| Formula | System | Method | Remark | Result |
|---|---|---|---|---|
| ML PtSe₂ contacted by Cu (100) | - | r2SCAN+rVV10 with HSE06 band edges | this method failed a lab check: a barrier's change between two contacts, against spectra | n-type barrier height 0.934 eV; p-type barrier height 0.807 eV |
| vertical PtTe₂/ZrNI heterostructure of monolayers | - | HSE06 with r2SCAN's spin-orbit shift | - | computed Eg(ZrNI) 1.168 eV; computed Eg(PtTe₂) 0.646 eV |
| InAs₀.₁₈₇₅P₀.₈₁₂₅/InP on a (001) InP substrate | - | HSE06 + SOC | - | Ec(InP) - Ec(InAs₀.₁₈₇₅P₀.₈₁₂₅) 0.087 eV; Ev(InAs₀.₁₈₇₅P₀.₈₁₂₅) - Ev(InP) 0.131 eV; computed Eg(InAs₀.₁₈₇₅P₀.₈₁₂₅) 1.166 eV; computed Eg(InP) 1.384 eV |
| HfO₂ (001) (baddeleyite structure) covered by Cr (110) | - | r2SCAN+rVV10 | this method failed a lab check: a work of adhesion's change between two substrates | work of interfacial separation per unit area 2.17 J/m2; metal–substrate work of adhesion Wa (not exceeding 2σ_metal) 2.17 J/m2; angle of contact 108 ° |
| Mg₃La/GaN (0001) contact | - | r2SCAN with HSE06 band edges | this method failed its lab check | n-type barrier height -0.17 eV; p-type barrier height 3.33 eV |
| film of hexagonal AuSn (101̄1) on orthorhombic BaPd (010) | - | r2SCAN+rVV10 | - | interface separation energy 1.73 J/m2; minimum interfacial distance 2.66 Å; work function of AuSn minus that of BaPd 2.42 eV |
| B1 LiH (100)/cubic CdS (110) heterojunction | - | r2SCAN+rVV10 with HSE06 band edges | - | Ev(LiH) - Ev(CdS) 0.00 eV; Ec(LiH) - Ec(CdS) 1.86 eV |
| film of orthorhombic Ag₂GeS₃ (100) on tetragonal Pr₂O₂Te (101) | - | r2SCAN+rVV10 | - | interface separation energy 1.00 J/m2; minimum interfacial distance 2.29 Å; dipole-induced potential shift at the interface 2.39 eV |
| W₅Si₃/O-terminated diamond (001) contact | - | DFT-r2SCAN | - | energy per unit interface area -1.41 J/m2 |
| film of 6H SiC (0001)B on orthorhombic MgB₇ (001) | - | r2SCAN+rVV10 | - | interface separation energy 4.72 J/m2; minimum interfacial distance 1.59 Å; dipole-induced potential shift at the interface 1.01 eV |
| film of orthorhombic AlGaN₂ (010) on cubic HfN (100) | - | r2SCAN+rVV10 | an idealized interface; this method failed its lab check | reciprocal of the frozen-ion interface capacitance per unit area -0.6 m²/F; clamped-ion equivalent oxide thickness change ΔEOT -0.2 Å |
| orthorhombic SrHfO₃ (001)/cubic RbAu (110) heterojunction | - | r2SCAN+rVV10 with HSE06 band edges | - | Ev(SrHfO₃) - Ev(RbAu) -2.97 eV; Ec(SrHfO₃) - Ec(RbAu) 2.59 eV |
| Ga substituting for Si at the type-B CoSi₂(111)/Si(111) interface | 0.65 x 10^14 cm^-2 | DFT-r2SCAN | the contact is strongly strained; an idealized interface; this method failed its lab check | energy change on moving the impurity from bulk silicon to the interface -0.78 eV; interface segregation energy with respect to a bulk-like site in CoSi₂ -0.65 eV |
| YNi3 on BeTe(001) | - | r2SCAN with HSE06 band edges | this method failed its lab check | n-type barrier height 0.94 eV; p-type barrier height 1.47 eV |
| cubic SiGe (110)/tetragonal InGaP₂ (112) [zincblende (110)] heterojunction, fit 2 | - | r2SCAN+rVV10 with HSE06 band edges | not checked against measurements | Ev(SiGe) - Ev(InGaP₂) 0.60 eV; Ec(SiGe) - Ec(InGaP₂) -0.17 eV |
| Pbca HfO2(011) on P-6m2 WN(0001) | - | r2SCAN+rVV10 | an idealized interface; this method failed its lab check | reciprocal of the frozen-ion interface capacitance per unit area -1.4 m²/F; clamped-ion equivalent oxide thickness change ΔEOT -0.5 Å |